Formula & Space group & System & Theory & Remark & Result \\
\hline
orthorhombic Pb2BiNbO6 (lead bismuth niobium oxide) & No. 38 & ε_[001] = +1%, uniaxial & PBE & - & distance from niobium to the furthest atom in its first coordination sphere 1.922 Å; average transverse strain -0.155 % \\
orthorhombic titanium orthosilicate & No. 65 & (010)-plane biaxial strain: +1.6% & rigid-ion Morse (force field) & without LO-TO splitting & highest Γ-point phonon frequency 930 1/cm \\